## bimolecular oxidative-addition reaction between IrCl(CO)₂(g) and H₂O(g) producing IrH(OH)Cl(CO)₂(g)
ωB97X-D3(BJ) results
q_Hirshfeld(Ir) in the first reactant: 0.11 e
length of the oxygen–hydrogen bond that reacts in the second reactant: 0.96 Å
second-reactant Mayer bond order for the O–H bond that undergoes reaction: 1.00
Hirshfeld partial charge on the O atom of the second reactant: -0.33 e

## gas-phase oxidative addition IrCp(CO) + SiH2Cl2 → Ir(SiH2Cl)CpCl(CO)
ωB97X-D3(BJ) results
q_Hirshfeld(Ir) in the first reactant: 0.03 e
length of the silicon–chlorine bond that reacts in the second reactant: 2.04 Å
second-reactant Mayer bond order for the Si–Cl bond that undergoes reaction: 1.18
Hirshfeld partial charge on the Si atom of the second reactant: 0.35 e

## bimolecular oxidative-addition reaction between Ir(CH₂CHCH₂)(CO)₃(g) and H₂O(g) producing IrH(CH₂CHCH₂)(OH)(CO)₃(g)
ωB97X-D3(BJ) results
q_Hirshfeld(Ir) in the first reactant: 0.07 e
length of the oxygen–hydrogen bond that reacts in the second reactant: 0.96 Å
second-reactant Mayer bond order for the O–H bond that undergoes reaction: 1.00
Hirshfeld partial charge on the O atom of the second reactant: -0.33 e

## bimolecular oxidative-addition reaction between Ir(CH₂CHCH₂)(CO)₃(g) and NH₃(g) producing IrH(CH₂CHCH₂)(NH₂)(CO)₃(g)
ωB97X-D3(BJ) results
q_Hirshfeld(Ir) in the first reactant: 0.07 e
length of the nitrogen–hydrogen bond that reacts in the second reactant: 1.01 Å
second-reactant Mayer bond order for the N–H bond that undergoes reaction: 1.00
Hirshfeld partial charge on the N atom of the second reactant: -0.33 e

## Ir(acac) + HCl → IrH(acac)Cl (oxidative addition, gas phase), acac: acetylacetonate
ωB97X-D3(BJ) results
q_Hirshfeld(Ir) in the first reactant: 0.05 e
length of the chlorine–hydrogen bond that reacts in the second reactant: 1.28 Å
second-reactant Mayer bond order for the Cl–H bond that undergoes reaction: 0.99
Hirshfeld partial charge on the Cl atom of the second reactant: -0.13 e

## gas-phase oxidative addition Ir(hfac)(CO) + NH3 → IrH(hfac)(NH2)(CO), hfac: hexafluoroacetylacetonate
ωB97X-D3(BJ) results
q_Hirshfeld(Ir) in the first reactant: 0.16 e
length of the nitrogen–hydrogen bond that reacts in the second reactant: 1.01 Å
second-reactant Mayer bond order for the N–H bond that undergoes reaction: 1.00
Hirshfeld partial charge on the N atom of the second reactant: -0.33 e

## the gas-phase oxidative addition IrCp(CO) + H2 → IrH2Cp(CO)
ωB97X-D3(BJ) results
q_Hirshfeld(Ir) in the first reactant: 0.03 e
length of the reacting H–H bond in the second reactant: 0.76 Å
H-H Mayer bond order (reacting bond, second reactant): 1.00

## vapor-phase conversion of Ir(acac)(CO) into Ir(SiH₃)₂(acac)(CO) by oxidative addition of Si₂H₆, acac: acetylacetonate
ωB97X-D3(BJ) results
q_Hirshfeld(Ir) in the first reactant: 0.11 e
length of the reacting Si–Si bond in the second reactant: 2.33 Å
Si-Si Mayer bond order (reacting bond, second reactant): 0.95
q(Si) (Hirshfeld, reacting atom of reactant 2): 0.2 e

## gas-phase oxidative addition Ir(C2H4)Cp + H2 → IrH2(C2H4)Cp
ωB97X-D3(BJ) results
q_Hirshfeld(Ir) in the first reactant: 0.16 e
length of the reacting H–H bond in the second reactant: 0.76 Å
H-H Mayer bond order (reacting bond, second reactant): 1.00